1. orthorhombic Ag$_2$TiSe$_3$ [No. 44], in the unit cell of Ag$_2$SnSe$_3$: DFT-r2SCAN (remark: without LO-TO splitting) highest-frequency Γ mode without LO–TO splitting 324 cm-1